| Formula | Symmetry | Method | Average volume per atom [A^3/atom] |
|---|---|---|---|
| cubic TiP (titanium phosphide) | #225 | AM05 | 15 |